Simulation summary

BaCaBiBr (space group R-3m) (-1.5% uniaxial strain along [1-100]) was studied in WC, where its conduction-band effective mass equals 0.21 m₀.
Within DFT-PBEsol, Ca2Al3Ga5 (space group Amm2) (+2% biaxial strain in the (010) plane) is found to have a density of states N(E) averaged over approximately E_F ± 0.2 eV of 0.230 states/eV per atom and a direction-averaged in-plane stress σ_ip (positive for tension) of 2.238 GPa.
Within hybrid DFT (HSE06), Na2 O4 Rb1 Re1 (space group I-4) is found to have a formation energy of -1.58 eV per atom.
SrLiSeF (space group P4/nmm) was studied in DFT-PBEsol, where its calculated direct band gap equals 3.108 eV.
Rh1 V1 (space group P4/mmm) was studied in PBEsol+DMFT, where its largest local d moment surviving at long times in the paramagnet equals 0.389 μ_B, its maximum instantaneous local moment of a d shell equals 1.922 μ_B and its QP mass enhancement equals 1.371.
vanadium diarsenide (space group I4/mmm) was studied in DFT (r2SCAN), where its calculated E_g equals 0.00 eV.
Within hybrid DFT (HSE06), Ga1 P2 Zr6 (space group P-62m) (+1.5% isotropic strain within the (0001) plane) is found to have a volume of 19.5 Å^3/atom.
Within BEEF-vdW, Ag1 Al5 Cu2 Ni2 (space group C2/m) is found to have a density of states N(E) averaged over approximately E_F ± 0.2 eV of 0.283 states/eV per atom.
Mg1 S5 Se3 Zn7 (space group P3m1) was studied in DFT (r2SCAN), where its unit-cell parameter a equals 3.901 Å, its cell length c equals 25.62 Å, its theoretical density equals 4.323 g/cm³ and its average nearest-neighbour interatomic distance equals 2.367 Å.
Mn3 Zn11 (space group Immm) was studied in DFT-PBEsol (remark: without LO-TO splitting), where its top zone-centre optical mode equals 278 cm-1.
Within HISS, CuV2O6 (space group P-1) (+2% uniaxial strain along [001]) is found to have a calculated E_g of 4.43 eV.
Within DFT-PBEsol, Hg3 Pb1 S2 Se2 (space group Pmm2) (atomic ordering with Aem2 symmetry) is found to have a relative energy vs. Fmm2 ordering of -1.888 meV atom⁻¹.
Co3 Ni3 W2 (space group R32) (+0.75% isotropic strain within the (0001) plane) was studied in MVS, where its density of states N(E) averaged over approximately E_F ± 0.2 eV equals 0.748 states/eV per atom.
Within DFT (LDA), Ag1 Al1 Pt1 Ru1 (space group F-43m) is found to have a volume of 14.5 Å^3/atom.
Within MS-PBEl, Al1 Pt2 Y1 (space group P63/mmc) is found to have a formation energy of -1.22 eV per atom.
Within MS-B86bl, Ir1 Mn1 Mo1 Ta1 (space group F-43m) (remark: doubtful) is found to have a calculated E_g of 0.00 eV.